- CdMg3Te4 (P-43m), Na_{Cd} center, chemically ordered alloy: r2SCAN+rVV10 Bader charge of the Na atom (defect charge -1) 0.82 e
- AlGa3P4 (P-43m), Na_{Ga} center, chemically ordered alloy: r²SCAN Bader charge of the Na atom (defect charge +1) 0.79 e, Bader charge of the Na atom (defect charge 0) 0.79 e, Bader charge of the Na atom (defect charge -2) 0.78 e